Calculated properties

With WC, we obtain for trigonal TaNb<sub>3</sub>C<sub>2</sub>P<sub>2</sub> (space group P3m1) an average DOS within approximately ±0.2 eV of the Fermi level of 0.333 states/eV per atom.

Calculations on orthorhombic TiGe (space group Pnma) with r²SCAN+D3(BJ)-ATM yield an average DOS within approximately ±0.2 eV of the Fermi level of 0.286 states/eV per atom.

Calculations on monoclinic PtPdSe<sub>4</sub> (space group C2/m) (+0.75% biaxial strain parallel to (100)) with HSE06+D3(BJ) yield an average DOS within approximately ±0.2 eV of the Fermi level of 0.218 states/eV per atom, a ΔE vs. the undeformed cell of 1.333 meV per atom and an average in-plane stress (tensile positive) of 1.517 GPa.

With hybrid DFT (HSE06), we obtain for trigonal ZrWS<sub>2</sub>Te<sub>2</sub> (space group P3m1) (at 2 gigapascals) an average DOS within approximately ±0.2 eV of the Fermi level of 0.194 states/eV per atom.

With DFT-PBEsol, we obtain for CuAgSn2N2O2 (space group Pm) (on the lattice of CuAgGe2N2O2) an average DOS within approximately ±0.2 eV of the Fermi level of 0.089 states/eV per atom.

With HISS, we obtain for tetragonal V<sub>4</sub>MoAl (space group P4/mmm) (at 6 gigapascals) an average DOS within approximately ±0.2 eV of the Fermi level of 0.523 states/eV per atom.

Calculations on cubic NbRhCu<sub>4</sub> (space group F-43m) (at 3 gigapascals) with r²SCAN-L yield an average DOS within approximately ±0.2 eV of the Fermi level of 0.315 states/eV per atom.

Calculations on trigonal CoNiCuAl<sub>3</sub> (space group P3m1) (+0.8% biaxial strain parallel to (11-20)) with DFT-PBEsol yield an average DOS within approximately ±0.2 eV of the Fermi level of 0.419 states/eV per atom, an isotropically averaged Drude plasma energy of 4.956 eV, a product of resistivity and electron mean free path, averaged over directions of 11.58 10⁻¹⁶ Ω m², a ΔE vs. the undeformed cell of 1.530 meV per atom and an average in-plane stress (tensile positive) of 2.512 GPa.

Calculations on tetragonal CoMn<sub>2</sub>Ni (space group P4/mmm) (constrained to the CoPt<sub>2</sub>Ni lattice) with hybrid DFT (HSE06) yield an average DOS within approximately ±0.2 eV of the Fermi level of 0.384 states/eV per atom, a near-E<sub>F</sub> spin polarization of -45.95 % and a largest atomic spin magnetic moment of 4.086 Bohr magnetons.

With DFT (r2SCAN), we obtain for In3BP3Sb (space group P3m1) an average DOS within approximately ±0.2 eV of the Fermi level of 0.187 states/eV per atom.

With DFT-PBEsol, we obtain for YAgO (space group P4/nmm) an average DOS within approximately ±0.2 eV of the Fermi level of 0.136 states/eV per atom, a G<sub>Hill</sub> of 30.57 GPa, a Young's modulus (Voigt–Reuss–Hill average) of 81.18 GPa, an elastic modulus C<sub>11</sub> of 133.2 GPa, an elastic modulus C<sub>12</sub> of 75.76 GPa and an elastic modulus C<sub>13</sub> of 45.53 GPa.

With vdW-DF-cx, we obtain for tetragonal VP (space group I4<sub>1</sub>md) (constrained to the WP lattice) an average DOS within approximately ±0.2 eV of the Fermi level of 0.348 states/eV per atom and a mean magnitude of the group velocity on the Fermi surface of 2.163 10⁵ m/s.

With MS0, we obtain for cubic Hf<sub>4</sub>CF<sub>3</sub> (space group Pm-3m) an average DOS within approximately ±0.2 eV of the Fermi level of 0.523 states/eV per atom.

Calculations on hexagonal Zr<sub>4</sub>InB<sub>2</sub>S (space group P-6m2) with r²SCAN+D3(BJ)-ATM yield an average DOS within approximately ±0.2 eV of the Fermi level of 0.431 states/eV per atom.

Calculations on cubic AuCu<sub>4</sub>In (space group F-43m) with DFT (LDA) yield an average DOS within approximately ±0.2 eV of the Fermi level of 0.376 states/eV per atom.

Calculations on TaRuIrCo (space group Pmmm) with HISS+SOC yield an average DOS within approximately ±0.2 eV of the Fermi level of 0.370 states/eV per atom and a mean magnitude of the group velocity on the Fermi surface of 6.689 10⁵ m/s.

With DFT-PBEsol, we obtain for monoclinic Ta<sub>2</sub>Se<sub>3</sub> (space group P2<sub>1</sub>/m) (+2.4% (100) biaxial strain, out-of-plane dimension fixed) an average DOS within approximately ±0.2 eV of the Fermi level of 0.445 states/eV per atom, a ΔE vs. the undeformed cell of 14.82 meV per atom and an average in-plane stress (tensile positive) of 4.733 GPa.

Calculations on orthorhombic Ta<sub>2</sub>HfAsP<sub>2</sub> (space group Amm2) (constrained to the Ta<sub>2</sub>NbAsP<sub>2</sub> lattice) with optB88-vdW yield an average DOS within approximately ±0.2 eV of the Fermi level of 0.667 states/eV per atom.

Calculations on rhombohedral Cu<sub>3</sub>Pt (space group R-3m) (constrained to the Cu<sub>3</sub>Ni lattice) with HSE12s yield an average DOS within approximately ±0.2 eV of the Fermi level of 0.274 states/eV per atom and a mean magnitude of the group velocity on the Fermi surface of 10.02 10⁵ m/s.

Calculations on Ti4C3 (space group C2/m) with r²SCAN+SOC yield an average DOS within approximately ±0.2 eV of the Fermi level of 0.387 states/eV per atom.

Calculations on NiAs-type AlAs (space group P63/mmc) with hybrid DFT (HSE06) yield an average DOS within approximately ±0.2 eV of the Fermi level of 0.141 states/eV per atom.

With r²SCAN-L, we obtain for cubic WC (space group Fm-3m) (constrained to the TiC lattice) an average DOS within approximately ±0.2 eV of the Fermi level of 0.521 states/eV per atom.

Calculations on In3Sc2Au2Zn (space group P-4m2) with hybrid DFT (HSE06) yield an average DOS within approximately ±0.2 eV of the Fermi level of 0.304 states/eV per atom.

Calculations on orthorhombic WMoRu<sub>5</sub>Ir (space group Amm2) with DFT-PBEsol yield an average DOS within approximately ±0.2 eV of the Fermi level of 0.855 states/eV per atom, a G<sub>Hill</sub> of 200.1 GPa, a Young's modulus (Voigt–Reuss–Hill average) of 502.6 GPa, a polycrystalline Poisson's ratio ν (Hill average) of 0.256, a polycrystalline longitudinal elastic wave velocity v<sub>l</sub> of 6.463 km/s and a polycrystalline transverse sound velocity of 3.700 km/s.

Calculations on tetragonal HgSn<sub>4</sub>SeTe<sub>4</sub> (space group I4mm) with optB88-vdW yield an average DOS within approximately ±0.2 eV of the Fermi level of 0.347 states/eV per atom.

Calculations on trigonal YHf<sub>2</sub>N<sub>3</sub> (space group P-3m1) with r²SCAN+D3(BJ)-ATM yield an average DOS within approximately ±0.2 eV of the Fermi level of 0.237 states/eV per atom.

With rMS-RPBEl, we obtain for orthorhombic VW<sub>2</sub>CN<sub>2</sub> (space group Amm2) (constrained to the NbW<sub>2</sub>CN<sub>2</sub> lattice) an average DOS within approximately ±0.2 eV of the Fermi level of 0.399 states/eV per atom.

Calculations on rhombohedral PbTaF<sub>6</sub> (space group R-3) with hybrid DFT (HSE06) yield an average DOS within approximately ±0.2 eV of the Fermi level of 0.455 states/eV per atom.

With WC, we obtain for NbPtCu4 (space group F-43m) an average DOS within approximately ±0.2 eV of the Fermi level of 0.598 states/eV per atom.

Calculations on trigonal YAu<sub>2</sub>AgGa<sub>2</sub> (space group P-3m1) with hybrid DFT (HSE06) yield an average DOS within approximately ±0.2 eV of the Fermi level of 0.386 states/eV per atom.

Calculations on LaSi3 (space group Pmmn) with rev-vdW-DF2 yield an average DOS within approximately ±0.2 eV of the Fermi level of 0.481 states/eV per atom.

Calculations on hexagonal YLaNi<sub>4</sub>Ga<sub>2</sub> (space group P-6m2) with DFT-PBEsol yield an average DOS within approximately ±0.2 eV of the Fermi level of 0.616 states/eV per atom, a G<sub>Hill</sub> of 38.40 GPa, a Young's modulus (Voigt–Reuss–Hill average) of 101.5 GPa, an elastic modulus C<sub>11</sub> of 191.8 GPa, an elastic modulus C<sub>12</sub> of 86.63 GPa and an elastic modulus C<sub>13</sub> of 56.89 GPa.